First-principles data

Calculations on Ir2ZnB2 (I4/mmm) with r2SCAN meta-GGA yield a computed energy gap of 0.0 eV.
Calculations on CdGa2SeS3 (P1) with HSE06 hybrid DFT yield a computed energy gap of 3.0 eV.
With r2SCAN meta-GGA, we obtain for Sc2MgRh5B2 (P4/mbm) a computed energy gap of 0.0 eV.
Calculations on monoclinic Al1 C3 S6 Ta6 (C2/m, monoclinic) with r2SCAN meta-GGA yield a computed energy gap of 0.0 eV.
Calculations on tetragonal Bi1 Fe1 O4 (I4₁/a, tetragonal) with HSE06 hybrid DFT yield a computed energy gap of 1.0 eV.
With HSE06 hybrid DFT, we obtain for orthorhombic Cu1 Pd1 S3 Sb1 (P2₁2₁2₁, orthorhombic) a computed energy gap of 1.3 eV.
With HSE06 hybrid DFT, we obtain for tetragonal Cu2 Ni1 S4 Sb1 (I4̄2m, tetragonal) a computed energy gap of 0.0 eV.
With HSE06 hybrid DFT, we obtain for triclinic Br8 Mn1 Rb1 Sn2 (P1̄, triclinic) a computed energy gap of 0.0 eV.
With HSE06 hybrid DFT, we obtain for triclinic Cu1 Ho2 O14 S2 Te2 (P1̄, triclinic) (remark: 4f levels left out) a computed energy gap of 4.3 eV.
Calculations on C17H18N2O (P-1) with HSE06 hybrid DFT yield a computed energy gap of 3.6 eV.
Calculations on Y2SnSe4 (Fd-3m) with HSE06 hybrid DFT yield a computed energy gap of 1.7 eV.
Calculations on rhombohedral Hf1 K3 S8 Tb3 (R3̄m, rhombohedral) with HSE06 hybrid DFT (remark: 4f levels left out) yield a computed energy gap of 2.8 eV.
With GW (G₀W₀@r2SCAN), we obtain for perovskite SrTaO₂N a computed energy gap of 2.2 eV. When SrTaO2N (I4/mcm) is measured, the band gap is 2.1 eV.
With HSE06 hybrid DFT, we obtain for Ba3SnP4 (Pnma) a computed energy gap of 1.1 eV.
With HSE06 hybrid DFT, we obtain for cubic F6 Fr2 Mo1 Rb1 (Fm3̄m, cubic) a computed energy gap of 3.7 eV.
With r2SCAN+rVV10, we obtain for monoclinic Hf1 S3 Sn1 (P2₁/m, monoclinic) a computed energy gap of 0.6 eV.
With HSE06 hybrid DFT, we obtain for orthorhombic Li1 S4 U1 Zr1 (Imma, orthorhombic) a computed energy gap of 0.0 eV.
Calculations on triclinic Al1 Mg5 (P1, triclinic) with r2SCAN meta-GGA yield a computed energy gap of 0.0 eV.
With r2SCAN+rVV10, we obtain for Ag3IrBr8 (R-3m) a computed energy gap of 0.0 eV.
With r2SCAN meta-GGA, we obtain for orthorhombic Al1 Au6 Ba2 Ge1 (Immm, orthorhombic) a computed energy gap of 0.0 eV.
With HSE06 hybrid DFT, we obtain for monoclinic Ce2 N2 Pu1 Sb2 (C2/m, monoclinic) (remark: HSE06 closes the semilocal gap, though in our runs on magnetic salts it nearly always widened so narrow a gap, so its electrons may have settled in another state) a computed energy gap of 0.0 eV.
Calculations on hexagonal Cu1 Dy3 S7 Sn1 (P6₃, hexagonal) with HSE06 hybrid DFT (remark: 4f levels left out) yield a computed energy gap of 2.5 eV.
Calculations on triclinic K₂Mo₂O₃(O₂)₄·4H₂O (P1̄, triclinic) with HSE06 hybrid DFT yield a computed energy gap of 4.1 eV.
With HSE06 hybrid DFT, we obtain for hexagonal Mn1 S8 Ta4 (P6₃/mmc, hexagonal) a computed energy gap of 0.0 eV. Experimentally, it has a band gap of 0 eV (metallic, no gap).
With r2SCAN+rVV10, we obtain for monoclinic I6 S2 Sn5 (C2/m, monoclinic) a computed energy gap of 1.4 eV.
Calculations on tetragonal Ga1 Pt4 Sb1 (P4/mmm, tetragonal) with r2SCAN meta-GGA yield a computed energy gap of 0.0 eV.
With HSE06 hybrid DFT, we obtain for orthorhombic S5 Y2 Zr1 (Pnma, orthorhombic) a computed energy gap of 2.1 eV.
With HSE06 hybrid DFT, we obtain for tetragonal Ag2 Cs1 O4 V1 (I4̄2m, tetragonal) a computed energy gap of 3.0 eV.
With HSE06 hybrid DFT, we obtain for orthorhombic Ag1 Co1 O6 Se2 (Pna2₁, orthorhombic) a computed energy gap of 2.9 eV.
Calculations on orthorhombic Ga3 Hf4 Pt1 (Pmm2, orthorhombic) with r2SCAN meta-GGA yield a computed energy gap of 0.0 eV.
Calculations on Sr2LaPtO6 (P21/c) with HSE06 hybrid DFT yield a computed energy gap of 1.0 eV.
With r2SCAN+U, we obtain for orthorhombic Ba1 Dy2 Mn1 O5 (Pnma, orthorhombic) (remark: 4f levels left out) a computed energy gap of 1.9 eV.